* Sr2SbTaO6 (I4/m): DFT (PBEsol) (remark: doubtful: it includes the strain energy of another functional's geometry) enthalpy of formation -2.60 eV/atom
* GeSn2C3 (P3m1): rev-vdW-DF2 enthalpy of formation 0.84 eV/atom